Formula  Space group  Functional  Result
SrMgO4  C2, #5  HSE06  lattice constant a 6.492 Å; lattice constant b 3.818 Å; lattice constant c 6.645 Å; density 3.966 g/cm³; mean distance to the nearest neighbour 1.748 Å; β of the conventional cell 116.6 °
BeCd2SSe2  Imm2, #44  PBEsol  energy of formation -0.6 eV/atom